Interstitial Te in Ti8GaC4 (I4/m) was studied in DFT-r2SCAN (remark: with one Ga atom pushed out of its site, for that concentration alone, with the framework broken), where its E$_{bind}$ (single Te interstitial) equals -1.08 eV.